| crystal | space group | system | method | mean distance to the nearest neighbour [Å] | distance between the film's outermost nuclei [Å] | shortest distance between two atoms [Å] |
|---|---|---|---|---|---|---|
| CdMgS2 | P3m1 | (11-20) surface, 4.1 Å film | GGA-PBEsol | 2.394 | 2.475 | 2.370 |
| (001) Au$_{2}$AgSn surface | Cmcm | d$_{slab}$ = 7.4 Å | GGA-PBEsol | 2.867 | 5.148 | 2.810 |